Calculated properties

VSeS [P-3m1, #164], superlattice with 2/2 periodicity by rev-vdW-DF2 → density ρ 4.916 g cm⁻³, mean nearest-neighbour distance 2.387 angstrom, length of lattice vector a 3.241 angstrom, c 12.03 angstrom, mean nearest-neighbour (NN) distance of selenium for a coordination number of 3 2.488 angstrom, mean nearest-neighbour (NN) distance of sulfur for a coordination number of 3 2.337 angstrom
AuCuBa4As2 [P4/nmm, #129], superlattice with 2/2 periodicity by HSE06 → density ρ 6.309 g cm⁻³, mean nearest-neighbour distance 3.445 angstrom, length of lattice vector a 5.630 angstrom, c 15.94 angstrom, mean nearest-neighbour (NN) distance of gold for a coordination number of 8 3.452 angstrom, mean nearest-neighbour (NN) distance of copper for a coordination number of 8 3.445 angstrom